MgAgAl [Pnma]; r²SCAN; interband ε2 (3 eV) 14; interband ε2 (5 eV) 2.2
Ag6AuBi [P4/mmm]; r²SCAN; interband ε2 (3 eV) 7.4; interband ε2 (5 eV) 4.0
MnFe3 [Pm-3n]; r²SCAN; interband ε2 (0.5 eV) 53; interband ε2 (0.75 eV) 30; interband ε2 (1 eV) 32; interband ε2 (1.25 eV) 45; interband ε2 (1.5 eV) 50; interband ε2 (2 eV) 26
SrLa3Ir [Imma]; r²SCAN; interband ε2 (3 eV) 9.6; interband ε2 (5 eV) 4.8